Calculations on an interstitial O atom close to the interface between SiO2 and 4H-SiC(11-20) (1.7 Å into the 4H-SiC from interface 2, bonded to 3 Si at charge +2, bonded to 1 C + 1 Si at charge -2) with HSE06 (remark: one site in one model; includes a wider rearrangement of the stack; this method missed its lab check) yield a disproportionation energy U_eff for 2 D^q → D^(q+1) + D^(q−1), q = -1 of -0.21 eV.